Calculated properties

1. PaPdP2 (I4/mmm): r²SCAN interband ε2 averaged over 800–2500 nm 29
2. NaTlHfF6 (P-31c, no. 163): r²SCAN avg. Bader vol. (Na) 8.3 Å3, avg. Bader vol. (Tl) 32.8 Å3, avg. Bader vol. (Hf) 9.8 Å3, avg. Bader vol. (F) 18.1 Å3
3. SrNiRhAs2 (P4/nmm, no. 129): r²SCAN (remark: metallic, and in good metals electrons carry most of the heat) B/G 2.19, longitudinal elastic wave velocity (vl) 4.89 km/s, transverse wave speed cT 2.60 km/s, average elastic wave velocity vm 2.91 km/s, Debye temperature (ΘD) 332 K, minimal lattice thermal conductivity (k_min) 0.83 W/(m K)
4. CsTl2PbBr5 (Immm, no. 71): r²SCAN with spin–orbit coupling band gap Eg including spin-orbit coupling (r2SCAN) 2.06 eV
5. Cu3O2(SO4) (P2_1, no. 4): r²SCAN+U total magnetic moment per atom 0.00 Bohr magnetons per atom
6. C12H14ClN5O2S (P-1): r²SCAN+rVV10 ΔHf -0.12 eV atom⁻¹
7. Ce8CrS17 (C2/m): r²SCAN net magnetization 0.079 T, spin polarization ratio at the Fermi level 96 %
8. V4CrCo (P4/mmm, no. 123): r²SCAN plasma frequency 4.40 eV, √⟨v_F²⟩ 3.59 ×10⁵ m/s, λ × ρ0 10.4 ×10⁻¹⁶ Ω m², min. plasma freq. 3.26 eV, ħω_p (max) 4.87 eV, product of resistivity and electron mean free path along the most favourable axis 8.54 ×10⁻¹⁶ Ω m²